rocksalt VN
functional: r2SCAN
average linear CTE at 1000 K: 6.9 ppm/°C
average linear CTE at 1300 K: 7.0 ppm/°C

BiAl₂Sb [#122], holes in the valence band
functional: r2SCAN + SOC
remark: The undoped crystal's own electrons and holes change the coefficient by 10 μV/K or more up to 10¹⁸ per cm³ at 900 K, and the second set's often at heavier doping and lower temperature too. Those values hang on the gap, and on giving electrons and holes the same relaxation time. r2SCAN usually makes a gap too narrow. HSE06 gives these bands a gap of 0.86 eV
absolute Seebeck coefficient S(T = 300 K) at doping level N = 1e+18 cm⁻³: 411 uV/K
absolute Seebeck coefficient S(T = 300 K) at doping level N = 1e+19 cm⁻³: 221 uV/K
absolute Seebeck coefficient S(T = 300 K) at doping level N = 1e+20 cm⁻³: 75 uV/K

Sr2MnPdO6 [R-3]
functional: r2SCAN+U
remark: may be too low, without LO-TO splitting
maximum phonon frequency: 679 cm^-1

TaCu₃Te₃S [#160]
functional: r2SCAN+rVV10
energy above the convex hull: 18 meV atom⁻¹
E_coh per atom: 4.31 eV per atom
density: 6.70 g/cm^3
energy of formation including the spin-orbit interaction: -0.388 eV per atom

trirutile ZnSb₂O₆, 300 K
functional: r2SCAN
cubic anharmonic force as a percentage of the harmonic force at classical thermal displacements: 13
100 × τ_4ph⁻¹/τ_total⁻¹ for heat-carrying modes: 6
coherence contribution to lattice thermal conductivity in percent: 2

AlCo₂Si₂ [#164]
functional: r2SCAN
remark: without LO-TO splitting
highest optical phonon frequency at Γ: 441 cm^-1

ZrOTe [#129]
functional: r2SCAN + SOC
remark: The undoped crystal's own electrons and holes change the coefficient by 10 μV/K or more up to 10¹⁸ per cm³ at 600 K and up to 10¹⁹ at 900 K, and the second set's often at heavier doping and lower temperature too. Those values hang on the gap, and on giving electrons and holes the same relaxation time. r2SCAN usually makes a gap too narrow. HSE06 gives these bands a gap of 1.03 eV
intrinsic carrier concentration at 600 K: 3.2e+17 per cm³
intrinsic carrier concentration at 900 K: 5.5e+18 per cm³

AlGaCu₂Se₄ [#82], holes in the valence band
functional: r2SCAN + SOC
remark: The undoped crystal's own electrons and holes change the coefficient by 10 μV/K or more up to 10¹⁸ per cm³ at 900 K, and the second set's often at heavier doping and lower temperature too. Those values hang on the gap, and on giving electrons and holes the same relaxation time. r2SCAN usually makes a gap too narrow. HSE06 gives these bands a gap of 1.73 eV
(S²σ/τ)_max at T = 300 K: 14 ×10¹⁰ W/(m K² s)
(S²σ/τ)_max at T = 600 K: 41 ×10¹⁰ W/(m K² s)
(S²σ/τ)_max at T = 900 K: 62 ×10¹⁰ W/(m K² s)

hexagonal Sb2Te [P-3m1]
functional: r2SCAN + SOC
remark: The undoped crystal's own electrons and holes change the coefficient by 10 μV/K or more up to 10¹⁹ per cm³ at 300 K, up to 10²⁰ at 600 K and up to 10²⁰ at 900 K, and the second set's often at heavier doping and lower temperature too. Those values, of which some even have their sign reversed, hang on the gap, and on giving electrons and holes the same relaxation time. r2SCAN usually makes a gap too narrow
S_undoped(300 K) with DOS scattering: 89 uV/K
S_undoped(600 K) with DOS scattering: 55 uV/K
S_undoped(900 K) with DOS scattering: 40 uV/K

AcCl3 [P63/m]
functional: r2SCAN+rVV10 and r2SCAN
dimensionless Fröhlich coupling strength for electrons: 3.50
Eb (electron polaron): 104 meV
electron effective mass including polaronic renormalisation: 1.8 mₑ
effective longitudinal optical phonon frequency: 28 meV

BiMgSr₂Sb [#36]
functional: r2SCAN+rVV10
root-mean-square displacement of Sr along one axis at 0 K: 0.048 Å
root-mean-square displacement of Mg along one axis at 0 K: 0.062 Å
root-mean-square displacement of Bi along one axis at 0 K: 0.036 Å
root-mean-square displacement of Sb along one axis at 0 K: 0.043 Å

CrFeF₆ [#148], 600 K
functional: r2SCAN+U
frequency below which phonons contribute 50% of κL in 100 nm grains: 91 cm^-1
frequency below which phonons contribute 90% of κL in 100 nm grains: 326 cm^-1